DFT results

Compound & Symmetry & System & Theory & Remark & Result \\
\hline
monoclinic HfO2 & No. 14 & Vac_O-C_O, first O site 4-coordinate by Hf, mean 2.20 Å, second O site 3-coordinate by Hf, mean 2.08 Å, spin-only moments 0 μB (charge +2) and 1 μB (charge +1), charge +1 in a higher-lying local minimum & HISS & it has rearranged away from the named sites; one charge is never the lowest (negative U); one vibration describes it poorly; such values missed their lab check & HR factor, q = +2, starting at the q = +1 geometry 64; ħΩ (charge +2, +2/+1 configuration coordinate) 20 meV; HR factor, q = +1, starting at the q = +2 geometry 39; ħΩ (charge +1, +2/+1 configuration coordinate) 27 meV \\
reaction in which water breaks the Si-F bond of aqueous Si(OH)3-F & - & 4 additional explicit water molecules, pure water, associative mechanism & ωB97M-V/C-PCM//B3LYP-D4 & this method missed its lab check; in ωB97M-V/SMD it lies below a neighboring minimum, so is no barrier from that side & Gibbs free energy of the second transition state (H transfer) relative to the separated reactants at 25 °C 44.7 kJ/mol \\